Calculated properties

We ran HSE06 on r2SCAN geometries on an In atom (bonded to 4 O; to 5 O without the defect; 2.73 Å from the defect) at an O vacancy holding one H (charge +1; as H on metal; the missing O was bonded to 2 In and 1 Ga; nearest metals Ga at 1.9 Å, In at 2.7 Å, Ga at 3.0 Å, Ga at 3.2 Å and In at 3.2 Å) in amorphous In-Ga oxide (In:Ga = 1:2) (remark: such values missed their lab check, which had only other elements; a learned potential made the glass; the sign means little, as η is near 1) and found that its ¹¹⁵In NMR quadrupolar coupling parameter C_Q is 300 MHz.
We ran hybrid DFT (HSE06) on V_O with 2 added H near the a-Al2O3/a-SiO2 interface (2.6 Å from interface 1 on the amorphous Al2O3 side) (remark: one site in one model; the passivant doesn't stay bonded at the defect; not checked against measurements) and found that its EB (positive = exothermic binding) from 2 atomic H, same charge +1 on both sides of the reaction is 3.86 eV.
When SnO2 (P42/mnm) (rutile-type structure, in shear on (110) along [001], other stresses relaxed) is calculated with DFT (r2SCAN), the strain normal to the shear plane at 21% shear strain is 2.0 %, the strain normal to the shear plane at 24.5% shear strain is 2.8 %, the strain normal to the shear plane at 28% shear strain is 3.8 % and the strain normal to the shear plane at 31.5% shear strain is 5.0 %.
We ran HSE06 on r2SCAN geometries on a Zn atom (neighbours O at 1.89, 1.93 and 1.96 Å; nearest metal Zn at 2.90 Å; 2.07 Å from the defect) at an O vacancy (charge +1; the missing O was bonded to 2 Ga and 1 Zn; nearest metals Ga at 1.7 Å, Ga at 1.7 Å, Zn at 2.1 Å, Zn at 3.6 Å and Zn at 3.8 Å) in a-Ga-Zn-O (cation ratio Ga:Zn = 2:1) (remark: not checked against measurements; a learned potential made the glass; the isotropic part lacks core polarization; this form is never the stable one in HSE06) and found that its ⁶⁷Zn isotropic hyperfine parameter A_iso is -2.0 MHz, its smallest-magnitude ⁶⁷Zn A-tensor principal component is 3.9 MHz, its ⁶⁷Zn hyperfine principal value (intermediate in magnitude) is -4.2 MHz and its zinc-67 principal hyperfine parameter A of largest magnitude is -5.9 MHz.
We ran r2SCAN ΔSCF on r2SCAN+rVV10 geometries on a C atom (in C4H10AlO; bonded to 3 H and Al) of reacted AlMe2(OiPr) (split into C4H10AlO (on Cu and O) and CH3 (on O)) on clean (111) surface of Cu2O (surface coverage 0.81 nm⁻²) (remark: its lab check passed, but had no case like this; another termination may be more stable; the surface is metastable, as it has a lower form; includes a rearrangement of the slab; other products may be lower) and found that its C 1s binding energy (referenced to the vacuum level of the adsorbate-free surface, calibrated to one measured line) is 288.52 eV.
We ran PBE0-D3(BJ)/SMD//B3LYP-D4 on H3O⁺-mediated Hf–O bond hydrolysis in Hf(OH)3–OHf(OH)3 (HfO2 cluster model) in aqueous solution (1 M etchant, +4 explicit H2O, hydrolytic cleavage) (remark: this method missed its lab check; includes the metal's uptake of water; the metal may hold too few waters; forms with a further bridge, which can be much lower, were left out) and found that its reactant-complex free energy at 25 °C, referenced to the free reactants is -121.1 kJ/mol, its free energy change from the separate reactants to the Hf-O bond-breaking transition state at 25 °C is -68.4 kJ/mol and its ΔGPC relative to isolated reactants (T = 25 °C) is -101.1 kJ/mol.
When an In atom (bonded to 5 O at 2.04 to 2.22 Å) in a-In-Zn-O (cation ratio In:Zn = 2:1) (pristine, quenched model 7) is calculated with DFT (r2SCAN) (remark: such values missed their lab check, which had only other elements; a learned potential made the glass), the ¹¹⁵In NMR quadrupolar coupling parameter C_Q is 176 MHz and the EFG tensor asymmetry is 0.80.
We ran RPBE on r2SCAN geometries on a Sn-on-Ir substitution in iridium oxide (P4_2/mnm, no. 136) (rich limits from the elemental reference phases or the onset of spontaneous vacancy formation, neglecting secondary compound phases) (remark: not checked against measurements) and found that its dissolution energy of Sn from bulk Sn (Ir-rich) is -1.96 eV and its dissolution energy of Sn from bulk Sn (O-rich) is -3.79 eV.
When the elementary step MoF6* → MoF5* + F* on NH-covered Mo(321) with 10.8 preadsorbed NH per nm² (slab cell with a surface area of 1.11 nm²) is calculated with rev-vdW-DF2 (remark: the layer rearranges into a higher form than its reference, and a lower one may exist; further bonds break past the saddle), the d(Mo–F) at the transition state for the bond being cleaved is 2.79 Å, the ν_imag of the transition state (magnitude, slab frozen) is 10 1/cm, the transition-state net Bader charge of the adsorbate is -1.92 e and the ZPE correction to the forward barrier is 0.02 eV.
We ran hybrid DFT (HSE06) on diffusion of the Ga_Sc-Va_Sc complex in cubic scandium oxide (path: the lowest for long-range travel, charge -3) (remark: not checked against measurements) and found that its diffusion energy barrier is 2.32 eV.
We ran RPBE//rev-vdW-DF2 on the reaction ScCp2Cl* → Sc(cyclo[CCHCHCHCH])CpCl* + H* on Al/Sc-terminated Al3Sc(111) precovered with 15.3 Al per nm² (slab cell with a surface area of 2.03 nm²) (remark: the surface itself rearranges; it binds differently on the clean surface) and found that its difference in gas-referenced transition-state energy between the covered and clean surfaces (covered − clean) is 0.10 eV.
We ran binary-encounter-Bethe (BEB) theory on G0W0 levels//ωB97X-D3(BJ) on gaseous SeMe(SMe) (name: (methanethiolato)(methyl)selenium) (remark: not checked against measurements) and found that its position of the maximum in the electron ionisation cross-section is 62 eV.
We ran rev-vdW-DF2 on the reaction HCOOH* → HCO* + OH* on Ru(10-15) precovered with 1.2 dmbd per nm² (1.69 nm² cell, dmbd: 2,3-dimethylbutadiene) (remark: this method missed its lab check on clean surfaces' barriers) and found that its transition-state energy relative to the separately adsorbed products is 1.56 eV.
When a surface Ni atom (bonded to 4 Si, and to Zr of the adsorbate; 0.1 Å below the adsorbate-free surface's top heavy atom) beside intact adsorbed Zr(NEtMe)4 on clean NiSi(010) (Pnma setting, b the shortest axis) (surface coverage 0.44 nm⁻²) is calculated with RPBE ΔSCF on r2SCAN+rVV10 geometries (remark: its lab check passed, but had no case like this; the thin slab distorts; the surface is metastable, as it has a lower form; partly dissociated, with a bond stretched by over 18%), the Ni 2p3/2 CLS relative to the substrate component is -0.62 eV.
When a Sn-on-Y substitution in cubic yttrium oxide (Ia-3, no. 206) (on Y bonded to 6 O at 2.28 Å on average, magnetization 1 μB per cell at charge -2 and 0 μB per cell at charge -3) is calculated with DD-r2SCAN (remark: one charge is never the lowest (negative U); such values missed their lab check), the vertical photoionization energy for electron emission from charge state -3 is 1.65 eV.
We ran r2SCAN+rVV10//rev-vdW-DF2 on the reaction SiH3Cl* → SiH3* + Cl* on Si-terminated PtSi(011) (axes b < a < c) precovered with 3.8 CH3 per nm² (slab cell with a surface area of 1.58 nm²) (remark: not checked against measurements) and found that its reaction energy at infinite separation of the adsorbed species is -1.64 eV.